DFT results

1. ScMoN3 (#40): M06-2X calculated band gap 4.48 eV
2. NaSe (#194), on the lattice of NaS: HSE06 density of states within about 0.4 eV of the Fermi level 0.269 states/eV per atom